formula & symmetry & system & theory & remark & initial-state As 3d BE shift vs. the perfect crystal (avg. of 3 atoms, 3.0 Å from defect center) [eV] \\
\hline
zinc-blende GaAs & F-43m & Te on As's site next to Zn on Ga's site, charge 0 & DFT-r2SCAN & such values missed their lab check; one k-point can split like atoms by about 0.3 eV & -0.30 \\